{"compound": "IrF4", "space_group": "Fdd2", "system": "-0.5% biaxial strain in the (100) plane", "method": "DFT-PBEsol", "atomic volume [Å³ per atom]": 12.9}
{"compound": "Mg4Pd3Cd", "space_group": "R-3m, no. 166", "method": "PET-OMat-S (machine-learned potential)", "atomic volume [Å³ per atom]": 17.3}
{"compound": "Sc4PdPt2Ga", "space_group": "R-3m, no. 166", "system": "+1.5% uniaxial strain parallel to [0001]", "method": "r2SCAN+SOC", "near-Fermi-level density of states (DOS, window half-width ≈ 0.2 eV) [states/eV per atom]": 0.539, "ΔE vs. the undeformed cell [meV/atom]": 1.784, "tension-positive uniaxial stress [GPa]": 2.121}
{"compound": "Hf4Ru3Co", "space_group": "Pmmm, no. 47", "system": "biaxially strained by +0.5% in the (001) plane", "method": "DFT (LDA)", "near-Fermi-level density of states (DOS, window half-width ≈ 0.2 eV) [states/eV per atom]": 0.598, "maximum local spin moment [μB]": 0.000}
{"compound": "BaSrBiSbO6", "space_group": "F-43m, no. 216", "method": "DFT-PBEsol", "formation energy [eV/atom]": -2.11}
{"compound": "Sn2Te3", "space_group": "R-3m, no. 166", "system": "biaxially strained by -1.5% in the (0001) plane", "method": "hybrid DFT (HSE06)", "calculated E_g [eV]": 0.00}
{"compound": "FePdPtAu5", "space_group": "Pmm2, no. 25", "method": "PET-OMat-S (machine-learned potential)", "remark": "not the ground state", "formation energy [eV/atom]": 0.03}
{"compound": "Ag2NiAu", "space_group": "P4/mmm, no. 123", "system": "under an applied pressure of 3 GPa", "method": "HISS+SOC", "atomic volume [Å³ per atom]": 15.3}
{"compound": "Cd2TeSO8", "space_group": "P-4m2, no. 115", "system": "under an applied pressure of 0.5 GPa", "method": "DFT-PBEsol", "remark": "doubtful: the cell may not be fully relaxed", "volume change [%]": -1.902}
{"compound": "Fe2Ni9Pb", "space_group": "P4/mmm, no. 123", "method": "BEEF-vdW", "formation energy [eV/atom]": 0.01}
{"compound": "ScTiTaO6", "space_group": "P-31c", "method": "SevenNet-0 (machine-learned potential)", "modulus of rigidity (Hill average) [GPa]": 74.12, "E_Hill [GPa]": 192.9, "stiffness matrix element C11 [GPa]": 304.6, "stiffness matrix element C12 [GPa]": 142.8, "stiffness matrix element C13 [GPa]": 109.2, "stiffness matrix element C33 [GPa]": 186.1}
{"compound": "LiTmS2", "space_group": "R-3m, no. 166", "method": "hybrid DFT (HSE06)", "maximum local spin moment [μB]": 1.990}